Computed values

formula, symmetry, theory, remark, mixing energy relative to LiBiTi2O6 and LiBiHf2O6 in the R3 structure [meV per atom]
LiBiHfTiO6, "R3, No. 146", LDA, doubtful: the cell and its end members may not have kept one structure, 10.16